Calculated properties

LAK on r2SCAN geometries gives InP (F-43m) with Sn replacing 3.12% of the In atoms (6.1×10²⁰ cm⁻³) (ordered neutral dopants, r2SCAN+rVV10 lattice parameters of the pristine host, spin-orbit coupling neglected) (remark: not checked against measurements; its carriers are neither clearly free nor bound; the conduction band edge is ill-defined) a doping-induced shift of the lowest majority-spin CBM sublevel of -0.179 eV, a spectral weight of the lowest CBM-derived majority-spin level of 79 %, an energy change from undoped to doped crystal for the second-lowest majority-spin sublevel of the conduction band minimum of 0.315 eV and a spectral weight of the second-lowest level into which the conduction band edge splits (majority spin) of 19 %. r2SCAN on r2SCAN+rVV10 geometries gives 2H-WSe2 (P63/mmc) with 12.5% of the W atoms replaced by Ta (2.0×10²¹ cm⁻³) (layered bulk, neutral dopants in a periodic supercell, undoped r2SCAN+rVV10 lattice parameters, without SOC) (remark: not checked against measurements) a shift of the lowest split CBM level upon doping of 0.078 eV, a spectral weight of the lowest sublevel of the split CBM of 79 %, a doping-induced shift of the second-lowest level of the split conduction band edge of 0.190 eV and a spectral weight of the second-lowest level of the split conduction band edge of 15 %.